Calculated properties

formula	case	functional	remark	penetration of the Fermi level into the rigid conduction band of the undoped host filled with as many electrons [eV]	Fermi-level DOS of the undoped crystal in the rigid-band approximation (RBA) at the same electron density n [per eV per cm³]
CdTe (F-43m) with Br on 3.12% of the Te sites (4.5×10²⁰ cm⁻³)	periodic array of neutral dopants, at the undoped r2SCAN+rVV10 lattice, no spin-orbit coupling	TASK on r2SCAN geometries	not checked against measurements	0.881	1.6e+21